DFT results

According to HSE06 hybrid DFT, S$_{\mathrm{i}}$ in GaAs (minimum-energy geometry along the jump path) (remark: the same calculation in r2SCAN missed its lab check) has a minimum principal component of the elastic dipole tensor for q = 0 (positive = expansive) of 4.2 eV, a P$_{2}$ (q = 0), elastic dipole tensor eigenvalue with P$_{1}$ ≤ P$_{2}$ ≤ P$_{3}$ (positive for expansion) of 6.2 eV and a largest eigenvalue of the defect force-dipole tensor at charge 0 (positive when the defect expands the lattice) of 20.8 eV.
According to HSE06 hybrid DFT, B on Si's site next to C on Si's site in 4H-SiC (P63mc) (in its lowest form at each charge) (remark: the pair may not be bound; not checked against measurements) has a min eig(P$_{ij}$), elastic dipole tensor, q = -1, E$_{F}$ − E$_{VBM}$ = 0 (positive for expansion) of -25.3 eV, a middle of the three eigenvalues of the elastic dipole P, charge state q = -1, Fermi level pinned at the VBM, P > 0 for expansion of -24.9 eV and a maximum principal elastic dipole, charge -1, E$_{F}$ − E$_{VBM}$ = 0 (positive for expansion) of -20.1 eV.
According to DD-r2SCAN, the (Zr$_{\mathrm{Al}}$ + Ge$_{\mathrm{Al}}$) complex in corundum (Al$_{2}$O$_{3}$) (ground-state structure at each charge state q) (remark: not checked against measurements) has a minimum principal component of the elastic dipole tensor for q = 0 (positive = expansive) of 28.9 eV, a P$_{2}$ (q = 0), elastic dipole tensor eigenvalue with P$_{1}$ ≤ P$_{2}$ ≤ P$_{3}$ (positive for expansion) of 37.0 eV and a largest eigenvalue of the defect force-dipole tensor at charge 0 (positive when the defect expands the lattice) of 37.0 eV.
At the HSEsol level, Mg on Ga's site next to Mg on Ga's site in wurtzite GaN (P63mc) (in its lowest form at each charge) (remark: not checked against measurements) shows a min eig(P$_{ij}$), elastic dipole tensor, q = -1, E$_{F}$ − E$_{VBM}$ = 0 (positive for expansion) of 5.6 eV, a middle of the three eigenvalues of the elastic dipole P, charge state q = -1, Fermi level pinned at the VBM, P > 0 for expansion of 10.1 eV and a maximum principal elastic dipole, charge -1, E$_{F}$ − E$_{VBM}$ = 0 (positive for expansion) of 10.7 eV.
At the HSE06 hybrid DFT level, Sn$_{\mathrm{i}}$ in InP (minimum-energy geometry along the jump path) (remark: a rival form or path lies close; the same calculation in r2SCAN missed its lab check) shows a minimum principal component of the elastic dipole tensor for q = 0 (positive = expansive) of 6.9 eV, a P$_{2}$ (q = 0), elastic dipole tensor eigenvalue with P$_{1}$ ≤ P$_{2}$ ≤ P$_{3}$ (positive for expansion) of 15.7 eV and a largest eigenvalue of the defect force-dipole tensor at charge 0 (positive when the defect expands the lattice) of 23.2 eV.
At the DD-r2SCAN level, the (Ti$_{\mathrm{Al}}$ + O$_{\mathrm{N}}$) complex in AlN (ground-state structure at each charge state q) (remark: not checked against measurements) shows a min eig(P$_{ij}$), elastic dipole tensor, q = +1, E$_{F}$ − E$_{VBM}$ = 0 (positive for expansion) of 3.3 eV, a middle of the three eigenvalues of the elastic dipole P, charge state q = +1, Fermi level pinned at the VBM, P > 0 for expansion of 4.3 eV and a maximum principal elastic dipole, charge +1, E$_{F}$ − E$_{VBM}$ = 0 (positive for expansion) of 6.4 eV.
According to HSE06 hybrid DFT, the (F$_{\mathrm{i}}$ + Ba$_{\mathrm{Hf}}$) complex in monoclinic HfO$_{2}$ (ground-state structure at each charge state q) (remark: not checked against measurements) has a min eig(P$_{ij}$), elastic dipole tensor, q = -1, E$_{F}$ − E$_{VBM}$ = 0 (positive for expansion) of 14.9 eV, a middle of the three eigenvalues of the elastic dipole P, charge state q = -1, Fermi level pinned at the VBM, P > 0 for expansion of 28.1 eV and a maximum principal elastic dipole, charge -1, E$_{F}$ − E$_{VBM}$ = 0 (positive for expansion) of 40.3 eV.
According to HSE06 hybrid DFT, the (W$_{\mathrm{Hf}}$ + C$_{\mathrm{O}}$) complex in ordered Hf$_{0.5}$Zr$_{0.5}$O$_{2}$ (#7) (atomically ordered alloy, global-minimum geometry for each charge state q) (remark: not checked against measurements) has a min eig(P$_{ij}$), elastic dipole tensor, q = -2, E$_{F}$ − E$_{VBM}$ = 0 (positive for expansion) of 3.2 eV, a middle of the three eigenvalues of the elastic dipole P, charge state q = -2, Fermi level pinned at the VBM, P > 0 for expansion of 10.0 eV and a maximum principal elastic dipole, charge -2, E$_{F}$ − E$_{VBM}$ = 0 (positive for expansion) of 16.5 eV.
At the r2SCAN meta-GGA level, the (V$_{\mathrm{Mg}}$ + Sc$_{\mathrm{Mg}}$) complex in MgO (minimum-energy geometry along the jump path) (remark: not checked against measurements) shows a min eig(P$_{ij}$), elastic dipole tensor, q = -1, E$_{F}$ − E$_{VBM}$ = 0 (positive for expansion) of 4.7 eV, a middle of the three eigenvalues of the elastic dipole P, charge state q = -1, Fermi level pinned at the VBM, P > 0 for expansion of 5.7 eV and a maximum principal elastic dipole, charge -1, E$_{F}$ − E$_{VBM}$ = 0 (positive for expansion) of 6.2 eV.
According to DD-r2SCAN, Ga on Zn's site next to N on O's site in wurtzite ZnO (P63mc) (in its lowest form at each charge) (remark: not checked against measurements) has a minimum principal component of the elastic dipole tensor for q = 0 (positive = expansive) of -0.5 eV, a P$_{2}$ (q = 0), elastic dipole tensor eigenvalue with P$_{1}$ ≤ P$_{2}$ ≤ P$_{3}$ (positive for expansion) of -0.3 eV and a largest eigenvalue of the defect force-dipole tensor at charge 0 (positive when the defect expands the lattice) of -0.2 eV.
At the r2SCAN meta-GGA level, the (S$_{\mathrm{C}}$ + B$_{\mathrm{C}}$) complex in cubic diamond (C) (ground-state structure at each charge state q) shows a min eig(P$_{ij}$), elastic dipole tensor, q = -1, E$_{F}$ − E$_{VBM}$ = 0 (positive for expansion) of 4.5 eV, a middle of the three eigenvalues of the elastic dipole P, charge state q = -1, Fermi level pinned at the VBM, P > 0 for expansion of 17.6 eV and a maximum principal elastic dipole, charge -1, E$_{F}$ − E$_{VBM}$ = 0 (positive for expansion) of 66.1 eV.
According to HSE06 hybrid DFT, interstitial La in cubic Y2O3 (Ia-3) (in the lowest form on its migration path) (remark: not checked against measurements) has a min eig(P$_{ij}$), elastic dipole tensor, q = +3, E$_{F}$ − E$_{VBM}$ = 0 (positive for expansion) of 16.7 eV, a middle of the three eigenvalues of the elastic dipole P, charge state q = +3, Fermi level pinned at the VBM, P > 0 for expansion of 17.0 eV and a maximum principal elastic dipole, charge +3, E$_{F}$ − E$_{VBM}$ = 0 (positive for expansion) of 17.0 eV.